* Pd2Si (P31m), Al substituting for Pd (4-fold site), 1 in 18: r2SCAN+SOC density of states N(E) averaged over approximately E_F ± 0.4 eV 0.195 states/eV per atom
* TiAuIn2 (#123): DFT-PBEsol density of states N(E) averaged over approximately E_F ± 0.4 eV 0.538 states/eV per atom
* inverse Heusler Mn2CoSi: r2SCAN-L (remark: doubtful) density of states N(E) averaged over approximately E_F ± 0.4 eV 0.576 states/eV per atom, spin polarization around the Fermi energy 92.89 %, maximum local spin moment 2.687 μB
* Ti4O5 (#87), substitutional Cd impurity at the Ti site (Cd_Ti), 1/16 substitution: DFT-HSE06 (remark: doubtful: the cell isn't fully relaxed) density of states N(E) averaged over approximately E_F ± 0.4 eV 0.174 states/eV per atom
* W4Ta7Mo5 (#215): MS2 density of states N(E) averaged over approximately E_F ± 0.4 eV 0.620 states/eV per atom, ΔH_mix relative to WMo3 (Fm-3m) and WTa3 (Fm-3m) -120.1 meV/atom
* RuPd7 (#225), substitutional Ni impurity at the Ru site (Ni_Ru), 1/4 substitution: HLE17 density of states N(E) averaged over approximately E_F ± 0.4 eV 1.640 states/eV per atom
* Mg3Sc2Co2 (#10): vdW-DF-C09 density of states N(E) averaged over approximately E_F ± 0.4 eV 0.795 states/eV per atom
* LaPdCuSn2 (#67), substitutional Pt impurity at the Pd site (Pt_Pd), 1/6 substitution: DFT-PBEsol density of states N(E) averaged over approximately E_F ± 0.4 eV 0.445 states/eV per atom
* Ti2Rh5Si (Pbam), neutral Rh-on-Si antisite, 32-atom cell: DFT-r2SCAN density of states N(E) averaged over approximately E_F ± 0.4 eV 0.522 states/eV per atom
* Sc2BiO (P4/nmm), neutral O vacancy, 32-atom cell: DFT-HSE06 density of states N(E) averaged over approximately E_F ± 0.4 eV 0.378 states/eV per atom
* Y6Rh5Ga (#12): r2SCAN+D3(BJ) density of states N(E) averaged over approximately E_F ± 0.4 eV 0.516 states/eV per atom
* SrNiAl2 (#63), substitutional Tl impurity at the Al site (Tl_Al), 1/16 substitution: r2SCAN+rVV10 density of states N(E) averaged over approximately E_F ± 0.4 eV 0.481 states/eV per atom
* Pt3Pd3GeSi2 (#143), neutral O interstitial (O_i), 27-atom host supercell: DFT-PBEsol density of states N(E) averaged over approximately E_F ± 0.4 eV 0.296 states/eV per atom
* MgSc2Ru4Al (#123), neutral Ru vacancy defect (v_Ru), 32-atom host supercell: DFT (LDA) density of states N(E) averaged over approximately E_F ± 0.4 eV 1.002 states/eV per atom
* LaSnO (#129): TM density of states N(E) averaged over approximately E_F ± 0.4 eV 0.259 states/eV per atom
* Ba2AuGa3Ge4 (P-4m2), neutral Ga vacancy (5-fold site), 40-atom cell: rev-vdW-DF2 density of states N(E) averaged over approximately E_F ± 0.4 eV 0.356 states/eV per atom